Calculated properties

At the r²SCAN+rVV10 level, the etch step *TiF2 + HCl(g) → *TiF2-Cl + H (on 1 O) (HCl splitting its H-Cl bond) on F-terminated rutile TiO₂(110) with terminal and bridging fluorine densities of 5.2 and 5.2 nm⁻², respectively (site with four Ti–O bonds (1.86, 1.90, 1.90, 2.02 Å) and two Ti–F bonds (1.97, 1.97 Å) on one Ti in the starting structure, 1.15 nm² per cell) (remark: a surface atom is also pulled from its site; sensitive to the slab's thickness; the surface is metastable, as it has a lower form) shows a length of the newly formed Ti-Cl bond in the product of 2.17 Å.